First-principles data

We ran r2SCAN+rVV10 on Rb2Ag2HfTe4 (C222) and found that its volume is 34.2 Å³/atom.
We ran r2SCAN+rVV10 on CsAgHfCl6 (P-31c) and found that its volume is 33.6 Å³/atom.
When Sr2V3O9 (P21/c) is calculated with r2SCAN+U, the volume is 13.2 Å³/atom.
We ran r2SCAN+rVV10 on C11H11N3O2 (P-1) and found that its volume is 9.3 Å³/atom.
We ran r2SCAN on BaLa5In6 (P2/m) and found that its volume is 31.7 Å³/atom.
We ran r2SCAN on LaNiAl4Ge2 (R-3m) and found that its volume is 19.5 Å³/atom.
We ran r2SCAN on Li2AgAsO4 (I-42m) and found that its volume is 11.6 Å³/atom.
We ran r2SCAN on Nb2Ni9Al (P4/mmm) and found that its volume is 11.7 Å³/atom.